Computed values

According to r2SCAN, orthorhombic RhSn4 (Ccce, no. 68) has an atomic volume of 23.3 Å^3/atom.
According to r²SCAN+SOC, the (010) surface of TiTaMo2 (Cmcm) (8.9 Å film) has a WF of 4.62 eV.
According to N12, Br substituting for Pb (site 2 of 2) in Pb3O4 (Pbam) (1 in 12) has a computed largest Eg near the Fermi energy of 0.578 eV and a computed E_gap (HOMO-LUMO) of 0.000 eV. Experiment gives undoped Pb3O4 (red lead, P42/mbc) a band gap of 2.14 eV.
At the TM level, a (100) slab of tetragonal HfZrN2O (I4mm, no. 107) (8.0 Å thick) shows an ionisation energy of 4.78 eV.
According to optB88-vdW, a (100) slab of tetragonal Y2IrSi2 (P4/mbm, no. 127) (12.9 Å thick) has a density of states within about 0.2 eV of the Fermi energy of 0.645 states/eV per atom.
According to PET-MAD-S 1.6 (machine-learned potential), a neutral Rh-on-Zn antisite (next to 4 Rh and 4 Zn) in Sr2Rh5Zn5 (Pmmm) (24-atom cell, from the pure elements) has an E_f of 0.41 eV.
According to LDA, K2TaNbO6 (I4mm) has a formation energy per atom of -3.16 eV/atom.
According to r2SCAN, the (100) surface of PbCdSnTe3 (Imm2) (4.4 Å film) has a mean nearest-neighbour distance of 2.859 Å, a film thickness (nucleus to nucleus) of 2.666 Å and a shortest interatomic distance d_min of 2.758 Å.